DFT results

Compound & Space group & Case & Functional & Remark & Result \\
\hline
antiperovskite Ba3SnO & Pm-3m & H substituting for O, 1 in 8 & AM05 & doubtful & total magnetization of the cell 0.005 μ_B; highest spin moment of any atom 0.000 μ_B \\
D019 InNi$_3$ & - & Pt on the Ni site (PtNi), on 1 of 18 sublattice sites & r2SCAN meta-GGA & doubtful & total magnetization of the cell 4.713 μ_B \\
TaTe4 & Cccm & Cr substituting for Ta, 1 in 8 & optPBE-vdW & doubtful: the moment doesn't fit the electron count, so bands are partly filled on this k-mesh & total magnetization of the cell 1.172 μ_B; highest spin moment of any atom 1.023 μ_B \\
orthorhombic AgCNS & - & vanadium on the Ag site, on 1 of 8 sublattice sites & optB86b-vdW & - & total magnetization of the cell 4.002 μ_B; highest spin moment of any atom 2.630 μ_B \\
chalcopyrite GaCuS$_2$ & - & Pd on the Cu site (PdCu), on 1 of 8 sublattice sites & DD-PBE0 & - & total magnetization of the cell 1 μ_B; highest spin moment of any atom 0.458 μ_B \\
monoclinic GaBiO$_3$ & P2$_1$/c, no. 14 & neutral Ga monovacancy (VGa), 40-atom supercell & r2SCAN meta-GGA & - & total magnetization of the cell 1 μ_B; highest spin moment of any atom 0.199 μ_B \\
2H epsilon-GaSe & - & Ir on the Ga site (IrGa) (site 1 of 2), on 1 of 16 sublattice sites & HSE06 hybrid DFT & doubtful & total magnetization of the cell 0.500 μ_B; highest spin moment of any atom 0.274 μ_B \\
rhombohedral AlGa$_2$In$_4$P$_7$ & R3m, no. 160 & neutral In monovacancy (VIn) (site 4 of 4), 42-atom supercell & r2SCAN meta-GGA & doubtful: the moment doesn't fit the electron count, so bands are partly filled on this k-mesh & total magnetization of the cell 1.694 μ_B; highest spin moment of any atom 0.467 μ_B \\
Y2VO5 & C2/c & N substituting for O (site 2 of 5), 1 in 20 & r2SCAN meta-GGA & - & total magnetization of the cell 3 μ_B; highest spin moment of any atom 0.754 μ_B \\
orthorhombic Al$_4$VO$_7$ & Cmcm, no. 63 & neutral O self-interstitial (O$_{\mathrm{i}}$), 24-atom supercell & r2SCAN meta-GGA & - & total magnetization of the cell 4 μ_B; highest spin moment of any atom 1.659 μ_B \\
tetragonal NiRb$_3$F$_7$ & P4/mbm, no. 127 & O on the F site (OF) (6-fold site), on 1 of 28 sublattice sites & GGA-PBEsol & - & total magnetization of the cell 1 μ_B \\
tetragonal Al$_2$ZnTe$_4$ & P$\bar{4}$2m, no. 111 & Ni on the Al site (NiAl), on 1 of 8 sublattice sites & vdW-DF-cx & doubtful: the moment doesn't fit the electron count, so bands are partly filled on this k-mesh & total magnetization of the cell 2.235 μ_B; highest spin moment of any atom 0.954 μ_B \\
rhombohedral MgCaLi$_2$Cl$_6$ & R3, no. 146 & Cu on the Ca site (CuCa), on 1 of 4 sublattice sites & r2SCAN meta-GGA & - & total magnetization of the cell 1 μ_B; highest spin moment of any atom 0.593 μ_B \\
ilmenite TiNiO$_3$ & R$\bar{3}$, no. 148 & Sn on the Ni site (SnNi), doped with 25% tin & BLYP & not the ground state & total magnetization of the cell 5.998 μ_B; highest spin moment of any atom 1.522 μ_B \\
triclinic TaY$_3$O$_7$ & P$\bar{1}$, no. 2 & P on the O site (PO) (site 1 of 7), on 1 of 28 sublattice sites & r2SCAN+D3(BJ)-ATM & - & total magnetization of the cell 1 μ_B; highest spin moment of any atom 0.490 μ_B \\
Ca2CoTeO6 & P21/c & neutral O vacancy (site 3 of 3), 40-atom cell & r2SCAN+rVV10 & doubtful: the cell isn't fully relaxed & total magnetization of the cell 12 μ_B; highest spin moment of any atom 2.628 μ_B \\
stannite SnCoCu$_2$Se$_4$ & - & Hg on the Cu site (HgCu), on 1 of 8 sublattice sites & HSE06 hybrid DFT & doubtful & total magnetization of the cell 0.000 μ_B; highest spin moment of any atom 2.497 μ_B \\
monoclinic HfSc$_2$SiO$_7$ & Cm, no. 8 & neutral Hf monovacancy (VHf), 44-atom supercell & GGA-PBEsol & - & total magnetization of the cell 4 μ_B; highest spin moment of any atom 0.699 μ_B \\
trigonal ScTeI & P3m1, no. 156 & neutral Te monovacancy (VTe), 27-atom supercell & vdW-DF-C09 & - & total magnetization of the cell 2 μ_B; highest spin moment of any atom 0.426 μ_B \\
MgSO4 & I-4 & V substituting for S, 1 in 4 & DFT-LDA & - & total magnetization of the cell 1 μ_B; highest spin moment of any atom 0.194 μ_B \\
rhombohedral KNCO & R3m, no. 160 & Si on the N site (SiN), on 1 of 16 sublattice sites & DFT-LDA & - & total magnetization of the cell 1 μ_B; highest spin moment of any atom 0.465 μ_B \\
Hg4STe3 & P-4m2 & Sb substituting for Te (site 2 of 2), 8.33% Sb & r2SCAN meta-GGA & doubtful: the moment doesn't fit the electron count, so bands are partly filled on this k-mesh & total magnetization of the cell 0.753 μ_B; highest spin moment of any atom 0.129 μ_B \\
tetragonal ordered Cs$_{0.5}$Rb$_{0.5}$NaSe & P4mm, no. 99 & neutral Rb monovacancy (VRb), 24-atom supercell & GGA-PBEsol & doubtful: the moment doesn't fit the electron count, so bands are partly filled on this k-mesh & total magnetization of the cell 0.663 μ_B; highest spin moment of any atom 0.134 μ_B \\
trigonal Sn$_3$TiSSe$_7$ & P3m1, no. 156 & Fe on the Ti site (FeTi), on 1 of 4 sublattice sites & rVV10 & doubtful: the moment doesn't fit the electron count, so bands are partly filled on this k-mesh & total magnetization of the cell 3.527 μ_B; highest spin moment of any atom 2.711 μ_B \\